Calculated properties

intermetallic Ta2Fe2MoNi (space group C2/m) by PBEsol → average DOS within approximately ±0.4 eV of the Fermi level 1.025 states/eV per atom, electron spin polarization in an energy window around EF 3.12 %, isotropic shear modulus μ (Hill approximation) 109.9 GPa, Young's modulus (Voigt–Reuss–Hill average) 288.2 GPa, largest normal-mode wavenumber at the simulation cell's Brillouin-zone center 352.3 cm⁻¹, max. atomic spin moment ms 0.541 μ_B
Y2Fe2BC (space group Imma) by PBEsol → average DOS within approximately ±0.4 eV of the Fermi level 0.950 states/eV per atom, isotropic shear modulus μ (Hill approximation) 59.68 GPa, Young's modulus (Voigt–Reuss–Hill average) 145.1 GPa, largest normal-mode wavenumber at the simulation cell's Brillouin-zone center 604.4 cm⁻¹, YFeB–YFeC mixing energy (P4/nmm endmembers as reference) -5.188 meV per atom, ν (Hill average) 0.215
intermetallic Mg3Hf3NiPd5 (space group Cmm2) by vdW-DF3-opt2 → average DOS within approximately ±0.4 eV of the Fermi level 0.594 states/eV per atom
intermetallic MoPd2Zn (space group I4/mmm) by LDA → average DOS within approximately ±0.4 eV of the Fermi level 1.002 states/eV per atom
BaCaSr4In2O2 (space group I4/mmm) by HSE06 → average DOS within approximately ±0.4 eV of the Fermi level 0.504 states/eV per atom, largest normal-mode wavenumber at the simulation cell's Brillouin-zone center 303.2 cm⁻¹
intermetallic TiCuAg (space group P63/mmc) by optB88-vdW → average DOS within approximately ±0.4 eV of the Fermi level 0.802 states/eV per atom, TiCu2–TiAg2 mixing energy (P6/mmm endmembers as reference) 23.29 meV per atom
intermetallic Hf2ZrIr6Pt3 (space group C2/m), biaxially strained by -1.5% in the (001) plane by PBEsol → average DOS within approximately ±0.4 eV of the Fermi level 0.490 states/eV per atom, strain energy per atom 14.60 meV per atom, mean in-plane stress (negative in compression) -10.58 GPa
FeSi2 (iron disilicide) (space group Fmmm) by LDA → average DOS within approximately ±0.4 eV of the Fermi level 0.428 states/eV per atom, max. atomic spin moment ms 1.117 μ_B